Calculated properties

Task: estimate the PBEsol result for manganese substituting for titanium (6-fold site) in Ni4Si4Ti3 (C2/m) (1 of 9 replaced).
Answer: ΔE_sub 1.96 eV

Q: What does GAM give for aluminum substituting for germanium in Au2BaGeTe4 (I222) (1 of 4 replaced) (remark: doubtful: it includes the strain energy of another functional's geometry)?
A: The ΔE_sub is 0.93 eV.